DFT results

Q: What does r2SCAN+rVV10 give for Ca2As (I4/mmm)?
A: The plasmonic quality −ε1/ε2 at 300 nm is 0.00.

Q: What does r²SCAN give for YMgGa (P-62m)?
A: The plasmonic quality −ε1/ε2 at 300 nm is 0.42, the reflectance at 300 nm is 48 % and the transmittance of daylight through a film 10 nm thick is 18 %.

Q: What does r2SCAN+rVV10 give for BiSnTe4 (P-3m1)?
A: The plasmonic quality −ε1/ε2 at 300 nm is 1.03.

Task: estimate the r²SCAN result for CaMgSn (Pnma).
Answer: plasmonic quality −ε1/ε2 at 300 nm 0.62, reflectance at 300 nm 54 %, transmittance of daylight through a film 10 nm thick 12 % and contrast of the reflectance between polarisations at 300 nm 8 points